Computed values

According to r2SCAN+rVV10, ZrHgTl2Cl6 (R3) has a convex hull distance ΔE_hull of 101 meV/atom, a cohesive energy (E_coh) of 3.47 eV per atom, a D_calc of 4.59 g/cm3 and an E_form (SOC) of -1.494 eV per atom. At the r2SCAN+rVV10 level, CeSrK2Se4 (P2/m) shows a convex hull distance ΔE_hull of 13 meV/atom, a cohesive energy (E_coh) of 4.26 eV per atom and a D_calc of 4.16 g/cm3.